First-principles data

Calculations on the reaction Si-O + NH3 → Si-NH2 + H-O of one molecule with one Si-O bond in Y$_{2}$Si$_{2}$O$_{7}$ glass (at one 1.64 Å bond picked as typical, with the attacked Si bonded to 4 O, and the leaving O to 2 Si and 1 Y at angles of 101° and 121° to the bond) with transition-state theory on r²SCAN+rVV10 (remark: not checked against measurements; a learned potential made the glass; other bonds change too; the search is unsure in glasses with a metal; the highest of 2 saddles; rough, as the saddle's unstable mode wasn't resolved; includes a lasting rearrangement of the glass; no tunnelling or back reaction) yield a common logarithm of the rate per bond in s⁻¹ at sorption equilibrium with 1 bar of gas at 400 °C of -14.4 and a common logarithm of the rate per bond in s⁻¹ at sorption equilibrium with 1 bar of gas at 900 °C of -6.5.
Calculations on the reaction Zn-O + NH3 → Zn-NH2 + H-O of one molecule with one Zn-O bond in InGaZnO$_{4}$ glass (at one 1.97 Å bond picked as typical, with the attacked Zn bonded to 5 O, and the leaving O to 1 Zn and 3 In at angles of 92°, 115° and 139° to the bond) with transition-state theory on r²SCAN+rVV10 (remark: not checked against measurements; a learned potential made the glass; other bonds change too; the search is unsure in glasses with a metal; the attacked bond doesn't fully break; no tunnelling or back reaction) yield a common logarithm of the rate per bond in s⁻¹ at sorption equilibrium with 1 bar of gas at 400 °C of -9.1 and a common logarithm of the rate per bond in s⁻¹ at sorption equilibrium with 1 bar of gas at 900 °C of -3.1.
Calculations on the reaction Mg-O + NH3 → Mg-NH2 + H-O of one molecule with one Mg-O bond in MgSiO$_{3}$ glass (at one 2.09 Å bond picked as typical, with the attacked Mg bonded to 5 O, and the leaving O to 1 Si and 3 Mg at angles of 91°, 95° and 104° to the bond) with transition-state theory on r²SCAN+rVV10 (remark: not checked against measurements; a learned potential made the glass; other bonds change too; may be several orders of magnitude too high; the search is unsure in glasses with a metal; rough, as the saddle's unstable mode wasn't resolved; a higher saddle may lie on the way; no tunnelling or back reaction) yield a common logarithm of the rate per bond in s⁻¹ at sorption equilibrium with 1 bar of gas at 25 °C of -38.0.
Calculations on the reaction Se-Se + H2S → Se-SH + H-Se of one molecule with one Se-Se bond in GeSe$_{2}$ glass (at one 2.34 Å bond picked for a low transition state and for a low product, with the attacked Se bonded to 1 Se and 1 Ge, and the leaving Se to 1 Se and 1 Ge at an angle of 101° to the bond) with transition-state theory on r²SCAN+rVV10 (remark: not checked against measurements; a learned potential made the glass; other bonds change too; may be several orders of magnitude too high; a higher saddle may lie on the way; counted from a lower form of the glass; no tunnelling or back reaction) yield a common logarithm of the rate per bond in s⁻¹ at sorption equilibrium with 1 bar of gas at 25 °C of -8.3.
With transition-state theory on r²SCAN+rVV10, we obtain for the reaction B-N + CH3OH → B-OCH3 + H-N of one molecule with one B-N bond in amorphous SiBCN with 8 at.% H (Si$_{28}$B$_{24}$N$_{54}$C$_{8}$H$_{10}$ model) (at one 1.44 Å bond picked as typical, with the attacked B bonded to 2 N and 1 C, and the leaving N to 2 B and 1 Si at angles of 117° and 121° to the bond) (remark: not checked against measurements; the glass is a bond-switching model; other bonds change too; this glass's gap and easiest reactions may be those of defects; the attacked bond doesn't fully break; counted from a lower form of the glass; no tunnelling or back reaction) a common logarithm of the rate per bond in s⁻¹ at sorption equilibrium with 1 bar of gas at 400 °C of -5.0 and a common logarithm of the rate per bond in s⁻¹ at sorption equilibrium with 1 bar of gas at 900 °C of -1.1.
With transition-state theory on r²SCAN+rVV10, we obtain for the reaction Si-Si + CH3OH → Si-OCH3 + H-Si of one molecule with one Si-Si bond in a-Si:H with 10 at.% H (H$_{12}$Si$_{108}$ model) (at one 2.38 Å bond picked as typical, with the attacked Si bonded to 4 Si, and the leaving Si to 4 Si at angles of 96°, 110° and 131° to the bond) (remark: not checked against measurements; a learned potential made the glass; other bonds change too; some cells of the glass have a lower form; the highest of 2 saddles; no tunnelling or back reaction) a common logarithm of the rate per bond in s⁻¹ at sorption equilibrium with 1 bar of gas at 400 °C of -16.8 and a common logarithm of the rate per bond in s⁻¹ at sorption equilibrium with 1 bar of gas at 900 °C of -7.8.
Calculations on the reaction Ta-O + H2S → Ta-SH + H-O of one molecule with one Ta-O bond in Ta$_{2}$O$_{5}$ glass (at one 2.02 Å bond picked as typical, with the attacked Ta bonded to 6 O, and the leaving O to 2 Ta at an angle of 167° to the bond) with transition-state theory on r²SCAN+rVV10 (remark: not checked against measurements; a learned potential made the glass; other bonds change too; may be several orders of magnitude too high; the search is unsure in glasses with a metal; the attacked bond doesn't fully break; no tunnelling or back reaction) yield a common logarithm of the rate per bond in s⁻¹ at sorption equilibrium with 1 bar of gas at 25 °C of -38.4.
Calculations on the reaction Hf-O + NH3 → Hf-NH2 + H-O of one molecule with one Hf-O bond in amorphous HfAl2O5 (at one 1.96 Å bond picked for a low product, with the attacked Hf bonded to 6 O, and the leaving O to 2 Hf at an angle of 139° to the bond) with transition-state theory on r²SCAN+rVV10 (remark: not checked against measurements; a learned potential made the glass; other bonds change too; may be several orders of magnitude too high; the search is unsure in glasses with a metal; leaves out any barrier to the bond's final parting; no tunnelling or back reaction) yield a common logarithm of the rate per bond in s⁻¹ at sorption equilibrium with 1 bar of gas at 25 °C of -27.2.